DFT results

Compound & Symmetry & Case & experiment & Functional & Remark & Result \\
\hline
YRhNi$_{2}$ & C2/m & - & - & r²SCAN & - & magnetic moment per atom 0.28 μ_B/atom \\
Ta$_{2}$Si & P6$_{3}$/mmc & - & Ta2Si (tetragonal, I4/mcm): density = 13.54 g/cm³ (X-ray density) & r²SCAN & - & mass per unit volume 13.40 g cm⁻³; average nearest-neighbor distance 2.650 Å; lattice parameter a 4.556 Å; unit-cell edge length c 5.377 Å; mean distance between the Ta site and its first-shell neighbors 2.873 Å \\
1T-PdSe$_{2}$ & - & at p = 5 GPa & PdSe2 (distorted pyrite-type orthorhombic, Pbca) at ambient pressure: density = 6.77 g/cm³ & GGA-PBEsol & - & lattice parameter a 3.703 Å; unit-cell edge length c 4.580 Å; mass per unit volume 8.072 g cm⁻³; average nearest-neighbor distance 2.494 Å; shortest Pd–neighbor distance in the first coordination shell 2.494 Å; first-shell Pd bond distance (max.) 2.494 Å \\
Nb4InB2P & P-6m2 & - & - & BEEF-vdW & - & formation energy -0.62 eV per atom \\
Nb$_{2}$Ru$_{3}$Al & Cmmm & - & - & SevenNet-l3i5 (machine-learned potential) & doubtful: it relaxed to a cell whose proportions differ from the given one's by over 8% & softest optical mode frequency at q = 0 (negative if unstable) 62.72 1/cm \\
Cd$_{2}$HgS$_{2}$Te & P3m1 & - & - & PBEsol+D3 & - & formation energy -0.39 eV per atom \\
SrAuAl$_{3}$ & I4mm & - & - & HISS+SOC & - & near-Fermi-level density of states (DOS, window half-width ≈ 0.2 eV) 0.330 states/eV per atom \\
Ti$_{2}$HfN$_{3}$ & Immm & in the Ti$_{2}$NbN$_{3}$ lattice & - & r²SCAN & - & λ$_{e}$-ph 0.731; electron mean free path at 300 K 3.891 nm \\